Calculated properties

* rhombohedral Ta2AlSe2 (space group R-3m, no. 166): rev-vdW-DF2 ΔH_f -0.39 eV atom⁻¹
* trigonal PbCd2SSe2 (space group P3m1, no. 156): PET-OMat-S (machine-learned potential) mean atomic volume 24.7 Å³ per atom